compound & case & method & remark & ΔE of reaction with adsorbates at infinite separation [eV] \\
\hline
reaction Ru(CH3C(O)CHC(CH2)O)(acac)(CO)2* → Ru(acac)(CO)2* + CH3C(O)CHC(CH2)O* on Ru(10-11) & acac: acetylacetonate & optB88-vdW//rev-vdW-DF2 & this method puts whole depositions too far uphill & -0.89 \\